At the r2SCAN+rVV10 level, a surface Al atom (bonded to 2 F and O, and to F of the adsorbate; 0.1 Å above the adsorbate-free surface's top heavy atom) beside reacted SiF4 (split into F3Si (on Al, F and O) and F (on Al)) on amorphous Al2O3 with 7.2 F per nm² (coverage 0.90 per nm²) (remark: one small patch, and a learned potential made the glass; the surface is metastable, as it has a lower form; other products may be lower) shows a min. Al-F bond distance of 1.65 Å, a largest bonded Al–F distance of 1.80 Å, a length of the Al–O bond of 1.78 Å and an Al–F bond length to the adsorbate of 1.64 Å.